According to r²SCAN+rVV10, a free-standing (101) slab of polar orthorhombic (Pca21) HfO2 with 10 cation layers (polar along c, both faces bare) (remark: not checked against measurements; it may have no barrier to the lower form; only metastable) has an effective coordination number in cation layer 1, counted from the positively polarized surface of 4.6, an effective coordination number in cation layer 2, counted from the positively polarized surface of 6.6, an effective coordination number in cation layer 3, counted from the positively polarized surface of 6.7, an effective coordination number in cation layer 4, counted from the positively polarized surface of 6.7, an effective coordination number in cation layer 5, counted from the positively polarized surface of 6.6 and an effective coordination number in cation layer 6, counted from the positively polarized surface of 6.5.
At the r²SCAN+rVV10 level, a free-standing (101) slab of polar orthorhombic (Pca21) ZrO2 with 12 cation layers (c-axis polarization, per 37 Å² cell: 1 extra F⁻ on the positive side, 1 F in place of O on the negative side) (remark: not checked against measurements) shows an effective coordination number in cation layer 1, counted from the positively polarized surface of 5.1, an effective coordination number in cation layer 2, counted from the positively polarized surface of 6.6, an effective coordination number in cation layer 3, counted from the positively polarized surface of 6.8, an effective coordination number in cation layer 4, counted from the positively polarized surface of 6.7, an effective coordination number in cation layer 5, counted from the positively polarized surface of 6.8 and an effective coordination number in cation layer 6, counted from the positively polarized surface of 6.8.